First-principles data

AlH2Cl(ads) → AlH2(ads) + Cl(ads) on Al-terminated NiAl(100)
functional: r²SCAN+rVV10//rev-vdW-DF2
remark: this method puts whole depositions too far uphill
reaction energy with each species adsorbed separately: -0.17 eV

amorphous In-Ga oxide (In:Ga = 1:5), Ga atom (with a share of the trapped electrons; neighbours O at 1.86, 1.93 and 1.98 Å; nearest metal Ga at 2.44 Å; 1.39 Å from the defect) at an O vacancy with one H 3.0 Å away (charge -1; as H on metal; the missing O was bonded to 3 Ga; the metals nearest to the vacant site are Ga at 1.4 Å, Ga at 1.7 Å, Ga at 2.2 Å, Ga at 3.5 Å and Ga at 3.5 Å)
functional: r2SCAN meta-GGA
remark: a learned potential made the glass; metals trap two of the electrons, and in HSE06 such forms are almost never as stable as charge +1; includes a lasting rearrangement of the glass
change in s-orbital occupation in the atomic sphere relative to the same atom in the defect-free structure: 0.14

hydroxylated wurtzite ZnO(0001), with 5.6 bridging OH per nm², N atom (in C5H14NOSn; bonded to 2 C and Sn, and to Zn of the surface) of the adsorbed product of the step O-Sn(iPr)(NMe2)2* + H2O → O-Sn(iPr)(NMe2)(OH)* + HNMe2 (earlier: Sn(iPr)(NMe2)3 binds at O-H and loses NMe2 as HNMe2), coverage 0.92 per nm²
functional: r²SCAN on r²SCAN+rVV10 geometries
remark: the slab has an unscreened polarization field; the product may have lower forms
Bader charge on N in the ground state: -1.21 e
Bader charge on core-ionised N, counting the hole's positive charge: -1.19 e
ΔN_Bader of the adsorbate (core-hole state minus ground state, overestimates charge transfer): 0.28

bare bixbyite Sc2O3(111), reaction Sc* + CH3COOH(g) → Sc(CH3COO)* + H* (on O) at a top Sc atom (originally bonded to 5 O), 1.67 nm² cell
functional: HSE06-D3(BJ)//r²SCAN+rVV10
remark: not checked against measurements; a state may be metastable
reaction energy for uptake of the ligand: -2.42 eV

amorphous LaAlO3, reaction Al-O + NH3 → Al-NH2 + H-O of one molecule with one Al-O bond, lowest found in a search over such bonds
functional: r²SCAN on r²SCAN+rVV10 geometries
remark: barely checked against measurements; a learned potential made the glass; probably about 0.2 eV too low, to judge by coupled cluster on molecules; the search is unsure in glasses with a metal
transition-state energy relative to the gas-phase molecule and pristine glass: 0.26 eV

H hopping along the Ir/TiN coincidence interface (Ir(111) ∥ TiN(111), N-terminated), lattices matched 16:13 by surface cells, in-plane rotation 13.9°, TiN lattice strained to fit by 0.8% and 0.8%
functional: r2SCAN meta-GGA
remark: this method missed its lab check; an idealized interface
activation enthalpy of diffusion in the [-101] direction, including any defect formation enthalpy: 0.91 eV
activation enthalpy of diffusion in the [1-21] direction, including any defect formation enthalpy: 0.91 eV
activation energy in the easiest direction minus the bulk value: 0.61 eV
activation energy in the easiest direction minus the bulk value, plus the segregation energy: -0.56 eV

InGaZnO4 (P2/m), complex of F in an interstitial position and substitutional Al on the Ga site, cation-ordered structure, total magnetic moment 1 μB for q = 0 and 0 μB for q = -1
functional: r2SCAN meta-GGA
remark: from an extrapolated curve; such barriers missed their lab check, and real ones can be far lower
Marcus barrier for conduction-band electron capture by the 0 charge state: 0.67 eV
classical barrier for hole capture at charge state -1 (configuration-coordinate diagram): 0.02 eV
E_b (Marcus), hole capture, q = -1: 0.02 eV

an extra Ti atom in amorphous Al2O3, charge +3, Fermi level at mid-gap, mean over cells' lowest sites
functional: DD-PBE0 on r²SCAN geometries
remark: not checked against measurements; a learned potential made the glass
insertion energy relative to an isolated Ti atom: -7.16 eV